Crystal & Space group & Case & Theory & Result \\
\hline
Hf3Co2Li3 & P-62m & - & AM05 & near-Fermi-level density of states (DOS, window half-width ≈ 0.2 eV) 0.787 states/eV per atom \\
Ca2NbIrO6 & Fm-3m & - & DD-r2SCANH & theoretical E$_{g}$^dir 3.149 eV \\
pyrite-type PbO2 & Pa-3 & +1% biaxial strain in the (001) plane, other dimensions held & WC & ΔE vs. the undeformed cell 2.394 meV per atom; average in-plane normal stress (+ tensile, − compressive) 2.868 GPa \\
Ba2SeH2 & I4/mmm & - & HSE06 & a-axis length 4.182 angstrom; lattice parameter c 13.82 angstrom; crystal density 4.885 g/cm^3; mean nearest-neighbour distance 2.804 angstrom; shortest Ba–X distance (X in the first shell) 2.632 angstrom; longest center-to-vertex distance in the Ba coordination polyhedron 2.632 angstrom \\